DFT results

| formula | space group | system | theory | remark | electronic density of states near the Fermi level (within about 0.2 eV) [states/eV per atom] |
|---|---|---|---|---|---|
| LiZn | - | film, in (111) orientation,, approx. thickness 14 Å, Al instead of the outermost Zn | GGA-PBEsol | - | 0.338 |
| ThCr2Si2-type CeIr$_{2}$Si$_{2}$ | - | (100) surface plane, 8.1 Å thin film | GGA-PBEsol | doubtful | 1.261 |
| orthorhombic Ba$_{2}$CuO$_{3}$ | #71 | - | GGA-PBE | - | 0.117 |
| trigonal SnPb$_{3}$C$_{2}$Ge$_{2}$ | #156 | - | r²SCAN | - | 0.216 |
| γ′-Cu$_{3}$Al | - | (100) surface plane, 6.3 Å thin film | LDA | - | 0.415 |
| orthorhombic Ti$_{2}$AlAs | #44 | (100) surface plane, 5.1 Å thin film | GGA-PBE | - | 1.047 |
| PtNiGe | Pmmn | (100) surface, 5.6 Å film | GGA-PBEsol | - | 0.578 |
| Ge2SiC | R3m | - | GGA-PBE | - | 0.131 |